Computed values

According to r2SCAN+D3(BJ), rhombohedral LiNaO₆Ta₂ (No. 146) (R3-type order, 46% pairs of dissimilar atoms) has a V/N of 11.8 Å^3/atom.
According to MACE-MPA-0 (machine-learned potential), monoclinic AuGe₂Pd₈ (No. 12) (+3% biaxial strain parallel to (001)) has an E(ε) − E(0) of 13.36 meV/atom and a mean in-plane stress σ_∥ (positive = tensile) of 4.330 GPa.
At the BLYP+D3 level, 36H-SiC (P3m1) shows a computed band gap of 2.14 eV. Experiment gives SiC (6H, P63mc) a band gap of 2.86 eV (298 K, indirect).
At the r²SCAN level, hexagonal F₆K₂Zr (No. 189) shows an arithmetic mean of the Voigt and Reuss shear moduli of 28.17 GPa, an E_Hill of 72.90 GPa, a second-order elastic constant C11 of 98.26 GPa, a second-order elastic constant C12 of 45.92 GPa and a second-order elastic constant C13 of 25.96 GPa.
According to r²SCAN, KNaCu2C4 (P4/mmm) has a ρ_calc of 2.447 g/cm^3, an average nearest-neighbor distance of 1.814 Å, a unit-cell parameter a of 4.046 Å, a c-axis lattice parameter of 19.67 Å and an average distance from the Na site to its 8 nearest neighbors of 2.929 Å.
According to r²SCAN, In2GaAlSb4 (Amm2) (+1% biaxial strain in the (001) plane) has a computed E_g (direct) of 0.204 eV.
According to optPBE-vdW, monoclinic Pb₃S₂Te (No. 15) has a V/N of 30.2 Å^3/atom.
According to r²SCAN, triclinic BiH₅₆I₉N₄Si₂₄ (No. 2) (remark: without LO-TO splitting) has a highest optical phonon frequency at Γ of 3308 cm-1.
According to HISS, Ni12AlP3 (P4/mmm) (at 3 GPa) has a density of states within about 0.4 eV of the Fermi energy of 0.344 states/eV per atom.
At the r²SCAN level, rhombohedral BiAlO3 (R3c) (-2.4% uniaxial strain along [11-20]) (remark: doubtful) shows a direction-averaged hole mass m_h (harmonic mean) of 1.627 m_0.
At the LDA level, ScPtCo2 (P4/mmm) (spins parallel) shows a V/N of 13.0 Å^3/atom.
At the PBEsol level, RuGe2 (Cmce) shows a ρ_calc of 8.547 g/cm^3, an average nearest-neighbor distance of 2.514 Å, a unit-cell parameter a of 11.64 Å, a b-axis lattice constant of 5.703 Å, a c-axis lattice parameter of 5.766 Å and an average distance from the Ru site to its 9 nearest neighbors of 2.578 Å.
At the HSE06 level, monoclinic Al₃Si₂Y₂ (No. 12) shows a formation energy per atom of -0.61 eV atom⁻¹.
At the EAM (force field) level, monoclinic Ni₃PdPt₂ (No. 10) (remark: without LO-TO splitting) shows a highest optical phonon frequency at Γ of 265 cm-1.
At the LDA level, rhombohedral Al₂In₂P₃Sb (No. 160) ((11-20) plane strained biaxially by -3%, remaining dimensions unchanged) shows a density of states within about 0.2 eV of the Fermi energy of 0.088 states/eV per atom.
At the PET-OMat-S (machine-learned potential) level, FeNO4 (C2) shows an elastic Debye temperature θ_D of 360.4 K.
At the HSEsol level, trigonal Hg₂S₅SeZn₄ (No. 156) shows a computed E_g (direct) of 0.779 eV.
At the r²SCAN level, monoclinic Ge₂NiPd (No. 11) (-2.4% [001] uniaxial strain) shows a first-shell Pd bond distance (max.) of 2.909 Å and a strain averaged over the two transverse directions of 0.862 %.
According to HSE06+D3(BJ), triclinic H₁₆O₄P₂Sn₆ (No. 2) has a computed E_g (direct) of 3.107 eV and a direction-averaged hole mass m_h (harmonic mean) of 1.410 m_0.
According to LDA, trigonal CoCu (No. 164) has a density of states within about 0.4 eV of the Fermi energy of 1.055 states/eV per atom, a spin polarization ratio near the Fermi energy of -64.91 % and a largest local magnetic moment (spin contribution) of 1.588 μ_B.
According to optB86b-vdW, cubic Co₂CuTa (No. 225) has a computed band gap of 0.00 eV.
At the PBEsol level, tetragonal MgPb₄SeTe₄ (No. 139) (fixed Pb₄CdSeTe₄ cell) shows a median photon energy hν for optical transitions of 2.101 eV.
At the r2SCAN+D3(BJ) level, monoclinic SbScSe₃ (No. 11) shows an effective mass of electrons of 0.70 m_0.
At the rVV10 level, monoclinic C₆H₂I₄ (No. 14) shows a V/N of 20.6 Å^3/atom.
According to B3PW91, InGa4AlP6 (Pmm2) has a computed band gap of 2.67 eV.
According to OFR2, orthorhombic MgPb₂S₄Zn (No. 47) has a computed band gap of 0.00 eV.
According to PET-OMat-S (machine-learned potential), VCrMnGe (F-43m) has a lowest ω_opt(Γ) (< 0 if imaginary) of 210.6 cm-1.
According to HSE06, tetragonal Ba₂Mo₂O₅P (No. 123) has a lowest ω_opt(Γ) (< 0 if imaginary) of -36.27 cm-1.
According to PBEsol, cubic CoGeIrSc (No. 216) has a density of states within about 0.2 eV of the Fermi energy of 0.329 states/eV per atom, an average v_F of 4.370 10⁵ m/s, a spin polarization ratio near the Fermi energy of 85.72 %, an arithmetic mean of the Voigt and Reuss shear moduli of 61.61 GPa, an E_Hill of 166.8 GPa and a second-order elastic constant C11 of 247.8 GPa.
At the rev-vdW-DF2 level, WNbSeTe3 (P3m1) shows a ρ_calc of 8.274 g/cm^3, an average nearest-neighbor distance of 2.725 Å, a unit-cell parameter a of 3.521 Å, a c-axis lattice parameter of 27.61 Å and an average distance from the Nb site to its 6 nearest neighbors of 2.787 Å.
At the PBEsol level, rhombohedral In₂MgPd₄Sm (No. 166) shows a net spin moment of 0.70 μ_B/atom.
According to r2SCAN+D3(BJ), Li2MgCuF6 (P4/mmm) has a net spin moment of 0.10 μ_B/atom.